First-principles data

compound; case; method; remark; result
reaction Sc(Me-amd)Cp2* → Sc(CH3NC(CH3)NCH2)Cp2* + H* on Al/Sc-terminated Al3Sc(111) precovered with 10.3 Sc per nm²; 2.03 nm² cell, Me-amd: N,N'-dimethylacetamidinate; RPBE//rev-vdW-DF2; further bonds break past the saddle; E_TS − E(gas-phase reactant) -1.13 eV
reaction Ir(C2H4)2(Cp)* → Ir(C2H4)2* + (Cp)* on Ir(211) precovered with 5.5 H per nm²; periodic surface cell of 1.82 square nanometres; r2SCAN+rVV10//rev-vdW-DF2; "the same calculation in rev-vdW-DF2 missed its lab check on clean surfaces' barriers; the barrier may be far too high, as the path may not begin at the reactant's lowest pose"; E_TS − E(gas-phase reactant) -2.38 eV
the reaction SiHCl3* → SiHCl2* + Cl* on Si-terminated NbSi2(10-12) precovered with 9.1 Cl per nm²; 1.53 nm² cell; optB88-vdW//rev-vdW-DF2; "the same calculation in rev-vdW-DF2 missed its lab check on clean surfaces' barriers; the layer has a lower arrangement that the search missed; the surface itself rearranges; counts from the reactant's rearranged layer; the top may be too high, as its layer is in a higher form than the reactant's; the search may have missed a lower arrangement of the layer; may include a further rebuilding of the surface"; E_TS − E(gas-phase reactant) 1.72 eV
elementary step HCOOH* → CHOH* + O* on Br-covered Mo(321) with 6.3 preadsorbed Br atoms per nm²; periodic surface cell of 1.11 square nanometres; optB88-vdW//rev-vdW-DF2; "the same calculation in rev-vdW-DF2 missed its lab check on clean surfaces' barriers; any barrier to entering the layer is left out"; E_TS − E(gas-phase reactant) -0.47 eV
reaction SiHCl3* → SiCl3* + H* on Si-terminated tetragonal WSi2(112) precovered with 4.0 N(CH3)2 per nm²; periodic surface cell of 1.24 square nanometres; RPBE//rev-vdW-DF2; the barrier may be too low, as DFT didn't follow the whole path; E_TS − E(gas-phase reactant) 1.55 eV
reaction Ru(chd)(CO)3* → Ru(chd)(CO)2* + CO* on Al-terminated RuAl(100) precovered with 1.9 CH3CH(CH2)CH3 per nm²; 1.61 nm² cell, chd: 1,3-cyclohexadiene; r2SCAN+rVV10//rev-vdW-DF2; "the same calculation in rev-vdW-DF2 missed its lab check on clean surfaces' barriers; any barrier to entering the layer is left out; DFT didn't follow the whole path"; E_TS − E(gas-phase reactant) -1.09 eV
decomposition of NH3* to NH2* + H* over silicon-terminated TaSi2(10-12) with preadsorbed nitrogen (7.9 atoms/nm²); periodic surface cell of 1.53 square nanometres; optB88-vdW//rev-vdW-DF2; "the same calculation in rev-vdW-DF2 missed its lab check on clean surfaces' barriers; the barrier may be too high, as the path starts above the reactants' lowest state; the surface itself rearranges; the layer rearranges into a higher form than its reference, and a lower one may exist; the search may have missed a lower arrangement of the layer; may include a further rebuilding of the surface; any barrier to entering the layer is left out"; E_TS − E(gas-phase reactant) -0.08 eV
elementary step CH3CH2I* → CH2CH2I* + H* on O-covered Ru(0001) with 9.8 preadsorbed O atoms per nm²; periodic surface cell of 1.02 square nanometres; rev-vdW-DF2; "this method missed its lab check on clean surfaces' barriers; the barrier may be too high, as the path starts above the reactants' lowest state; any barrier to entering the layer is left out"; E_TS − E(gas-phase reactant) 0.00 eV
step RuCl4* → RuCl3* + Cl* on I-precovered CsCl-type RuSi(110) (Ru/Si termination, 4.1 I nm⁻²); periodic surface cell of 0.97 square nanometres; RPBE//rev-vdW-DF2; "the saddle has no imaginary mode on a rigid slab; the layer rearranges into a higher form than its reference, and a lower one may exist"; "E_TS − E(gas-phase reactant) 0.15 eV; coverage-induced shift of the transition-state energy from its clean-surface value, both relative to the gas phase 2.16 eV"
the reaction CH3OH* → CH3O* + H* on Rh(211) precovered with 5.6 Cl per nm²; 1.07 nm² cell; r2SCAN+rVV10//rev-vdW-DF2; "the same calculation in rev-vdW-DF2 missed its lab check on clean surfaces' barriers; any barrier to entering the layer is left out; the slab's lower magnetic state isn't used"; E_TS − E(gas-phase reactant) 0.08 eV
the reaction HCl* → Cl* + H* on Si-terminated IrSi(011) (axes b < a < c) precovered with 5.1 OH per nm²; 1.57 nm² cell; RPBE//rev-vdW-DF2; any barrier to entering the layer is left out; E_TS − E(gas-phase reactant) 0.31 eV
the reaction SiH2I2* → SiHI2* + H* on Co/Si-terminated CoSi(100) precovered with 8.5 Cl per nm²; 1.17 nm² cell; RPBE//rev-vdW-DF2; the layer rearranges into a higher form than its reference, and a lower one may exist; E_TS − E(gas-phase reactant) 3.37 eV
the reaction Ni(dmap)2* → Ni(CH3N(CH3)CH2C(CH3)O)(dmap)* + H* on Al/Ni-terminated NiAl(110) precovered with 2.4 CH3 per nm²; 1.64 nm² cell, dmap: 1-dimethylamino-2-propoxide; r2SCAN+rVV10//rev-vdW-DF2; "the same calculation in rev-vdW-DF2 missed its lab check on clean surfaces' barriers; any barrier to entering the layer is left out"; E_TS − E(gas-phase reactant) -1.18 eV
the reaction TiCl4* → TiCl3* + Cl* on Al-terminated γ-TiAl(110) precovered with 8.8 Cl per nm²; 1.37 nm² cell; RPBE//rev-vdW-DF2; "the layer has a lower arrangement that the search missed; the surface itself rearranges; the layer rearranges into a higher form than its reference, and a lower one may exist; the search may have missed a lower arrangement of the layer; may include a further rebuilding of the surface; the layer is metastable; only an estimate, as no saddle converged"; E_TS − E(gas-phase reactant) 4.75 eV
reaction SiHCl3* → SiCl3* + H* on Si-terminated PtSi(011) (axes b < a < c) precovered with 17.7 Pt per nm²; periodic surface cell of 1.58 square nanometres; rev-vdW-DF2; "this method missed its lab check on clean surfaces' barriers; the saddle is mainly another motion than the bond's breaking"; E_TS − E(gas-phase reactant) -0.63 eV
reaction Cu(dmap)2* → Cu(dmap)* + dmap* on Al-terminated θ-CuAl2(001) precovered with 5.5 C2H5 per nm²; 1.83 nm² cell, dmap: 1-dimethylamino-2-propoxide; rev-vdW-DF2; "this method missed its lab check on clean surfaces' barriers; the surface itself rearranges; the layer rearranges into a higher form than its reference, and a lower one may exist; any barrier to entering the layer is left out"; E_TS − E(gas-phase reactant) -0.43 eV
decomposition of SiH3CH3* to SiH2CH3* + H* over silicon-terminated Mo3Si(110) with preadsorbed fluorine (17.7 atoms/nm²); periodic surface cell of 1.35 square nanometres; RPBE//rev-vdW-DF2; "the surface itself rearranges; the layer rearranges into a higher form than its reference, and a lower one may exist"; E_TS − E(gas-phase reactant) 3.27 eV
the reaction Al(CH3CH(CH2)CH3)2(Cp)* → Al(CH3CH(CH2)CH3)(Cp)* + CH3CH(CH2)CH3* on Al-terminated D023-ZrAl3(110); -; RPBE//rev-vdW-DF2; the top lies below the separated reactants or products; E_TS − E(gas-phase reactant) 0.53 eV
reaction Ti(N(CH3)2)3(Cp)* → Ti(CH3NCH2)(N(CH3)2)2(Cp)* + H* on Si-terminated C54-TiSi2(111) precovered with 2.8 (Cp) per nm²; periodic surface cell of 1.82 square nanometres; RPBE//rev-vdW-DF2; -; E_TS − E(gas-phase reactant) 2.21 eV
surface reaction Si2H6(ads) → 2 SiH3(ads) on Ni/Si-terminated NiSi(111) with 2.6 PF3 per nm² coadsorbed; periodic surface cell of 1.16 square nanometres; rev-vdW-DF2; "this method missed its lab check on clean surfaces' barriers; the surface itself rearranges; the layer rearranges into a higher form than its reference, and a lower one may exist; any barrier to entering the layer is left out"; E_TS − E(gas-phase reactant) 0.26 eV